LAK on r2SCAN geometries predicts that an In atom (bonded to 5 O; 3.95 Å from the defect) at interstitial H (charge -1; as H on metal; nearest metals In at 1.7 Å, Zn at 1.8 Å, In at 2.1 Å, In at 3.3 Å and In at 3.4 Å) in non-crystalline In-Zn oxide of metal composition In:Zn = 2:1 (remark: such values missed their lab check, which had only other elements; a learned potential made the glass; usually not the lowest form at this charge) has a ¹¹⁵In NMR quadrupolar coupling parameter C_Q of -245 MHz.
r2SCAN predicts that an In atom (bonded to 5 O; 3.45 Å from the defect) at an O vacancy (charge +2; the missing O was bonded to 3 In and 1 Zn; nearest metals Zn at 1.3 Å, In at 2.3 Å, In at 2.4 Å, In at 2.9 Å and Zn at 3.2 Å) in amorphous In-Zn oxide (In:Zn = 5:1) (remark: such values missed their lab check, which had only other elements; a learned potential made the glass; includes a lasting rearrangement of the glass) has a ¹¹⁵In NMR quadrupolar coupling parameter C_Q of -164 MHz and an EFG asymmetry parameter η of 0.12.